Task: estimate the r2SCAN result for a (010)-oriented W$_{2}$Ga$_{2}$Al$_{7}$ surface [C2/m] (t$_{film}$ = 4.1 Å).
Answer: surface formation energy 1.5 J m-2

Q: What does r2SCAN give for a zinc-for-iron substitution ($\mathrm{Zn_{Fe}}$) in KLaFe$_{2}$O$_{6}$ [P4/mmm] (1 out of 8) (remark: doubtful)?
A: The spin polarization near E$_{F}$ is 44.38 %.

Q: What does PBEsol give for the (001) surface of BaSnS3 [Pnma] (14.5 Å film)?
A: The surface formation energy is 0.6 J m-2.

Q: What does LDA+U give for Nb substituting for Ni in 2H-BaNiO3 [P63/mmc] (1 in 6)?
A: The total magnetic moment per cell is 1 Bohr magnetons and the largest atomic spin magnetic moment is 0.622 Bohr magnetons.